DFT-PBEsol run on AgSb3 (space group R-3m), neutral Ag vacancy, 52-atom cell finished: DOS within ~0.4 eV of EF = 0.469 states/eV per atom
HSE12s run on (110) YScRhPt surface (space group No. 99), 11.7 Å thick layer (remark: doubtful: it includes the strain energy of another functional's geometry) finished: γ_surf = 1.17 J m⁻²